Calculated properties

Calculations on trigonal BeZnS₂ (space group P3m1) (under biaxial strain of +1.5% in the (0001) plane) with DFT (PBE) yield a lowest zone-centre optic mode frequency (negative when imaginary) of 112.8 cm-1 and a one-third of the trace of the high-frequency dielectric tensor of 5.505.
With DFT (LDA), we obtain for trigonal ordered MgCl₁.₅Br₀.₅ (space group P3m1) a lowest zone-centre optic mode frequency (negative when imaginary) of 32.95 cm-1.
With DFT (PBE), we obtain for a 2D sheet of BiInSe₃ (biaxial strain ε∥ = +0.8%) a lowest zone-centre optic mode frequency (negative when imaginary) of 25.08 cm-1.
With SevenNet-0 (machine-learned potential), we obtain for TiNbCoAl3 (space group Amm2) (remark: doubtful: it relaxed to a cell whose proportions differ from the given one's by over 8%) a lowest zone-centre optic mode frequency (negative when imaginary) of 80.29 cm-1.
With SevenNet-l3i5 (machine-learned potential), we obtain for orthorhombic Pb₂ZrNbO₆ (space group Pmm2) a lowest zone-centre optic mode frequency (negative when imaginary) of -62.83 cm-1.
With DFT (PBE), we obtain for ScAlIn2N4 (space group P2/m) (-2% biaxial strain in the (001) plane) a lowest zone-centre optic mode frequency (negative when imaginary) of 118.2 cm-1 and a one-third of the trace of the high-frequency dielectric tensor of 8.615.
With PET-OMat-S (machine-learned potential), we obtain for rhombohedral La₂FeAlO₆ (space group R3̄) a lowest zone-centre optic mode frequency (negative when imaginary) of 40.08 cm-1.
With DFT (PBEsol), we obtain for CuPt-type In₀.₅Ga₀.₅P (under biaxial strain of +3% in the (0001) plane) a lowest zone-centre optic mode frequency (negative when imaginary) of 63.46 cm-1.
Calculations on trigonal CaCd₂As₂ (space group P3̄m1) (under biaxial strain of +3% in the (0001) plane) with WC yield a lowest zone-centre optic mode frequency (negative when imaginary) of 62.20 cm-1.
Calculations on trigonal ordered ZnS₀.₅Se₀.₅ (space group P3m1) with DFT (PBE) yield a lowest zone-centre optic mode frequency (negative when imaginary) of 59.34 cm-1 and a one-third of the trace of the high-frequency dielectric tensor of 6.495.
With SevenNet-l3i5 (machine-learned potential), we obtain for orthorhombic WPt (space group Pmma) a lowest zone-centre optic mode frequency (negative when imaginary) of 45.65 cm-1.
Calculations on orthorhombic TiTa (space group Cmmm) (-2.4% [100] uniaxial strain) with EAM (force field) yield a lowest zone-centre optic mode frequency (negative when imaginary) of 71.40 cm-1.
With Stillinger-Weber (force field), we obtain for monoclinic ordered ZnSe₀.₇₅Te₀.₂₅ (space group Cm) a lowest zone-centre optic mode frequency (negative when imaginary) of 77.54 cm-1.
Calculations on orthorhombic HfVN₂ (space group Pmmn) with vdW-DF-C09 yield a lowest zone-centre optic mode frequency (negative when imaginary) of 143.6 cm-1.
With MACE-MPA-0 (machine-learned potential), we obtain for tetragonal ordered GaP₀.₂₅As₀.₂₅Sb₀.₅ (space group I4̄) (constrained to the In₄PAsSb₂ lattice) a lowest zone-centre optic mode frequency (negative when imaginary) of 73.49 cm-1.
Calculations on Pb2ZrTiO6 (space group P4/mmm) (on the lattice of Ba2ZrTiO6) with SevenNet-0 (machine-learned potential) yield a lowest zone-centre optic mode frequency (negative when imaginary) of -261.1 cm-1.
With PBE+D3(BJ), we obtain for rhombohedral Ta₂Mo₂O₁₁ (space group R3̄m) (at 8 GPa) a lowest zone-centre optic mode frequency (negative when imaginary) of 37.41 cm-1.
With PET-MAD-S 1.6 (machine-learned potential), we obtain for rhombohedral ordered Sc₀.₅In₀.₅N (space group R3̄m) a lowest zone-centre optic mode frequency (negative when imaginary) of 155.7 cm-1.
Calculations on a sheet of InBr with DFT (LDA) yield a lowest zone-centre optic mode frequency (negative when imaginary) of 30.41 cm-1.
With MACE-MPA-0 (machine-learned potential), we obtain for trigonal Pb₆S₅Se (space group P3̄m1) a lowest zone-centre optic mode frequency (negative when imaginary) of 15.68 cm-1.
Calculations on cubic LaAlO₃ (under biaxial strain of -2% in the (001) plane) with optB86b-vdW yield a lowest zone-centre optic mode frequency (negative when imaginary) of 160.7 cm-1.
With DFT (PBE), we obtain for ZrSiC2 (space group P3m1) (+3% uniaxial strain along [1-100], other dimensions held) a lowest zone-centre optic mode frequency (negative when imaginary) of 42.78 cm-1.
With PET-MAD-S 1.6 (machine-learned potential), we obtain for HfSiGe2 (space group P3m1) a lowest zone-centre optic mode frequency (negative when imaginary) of -29.72 cm-1.
Calculations on a sheet of HfZrSe4 with optB88-vdW yield a lowest zone-centre optic mode frequency (negative when imaginary) of 57.47 cm-1.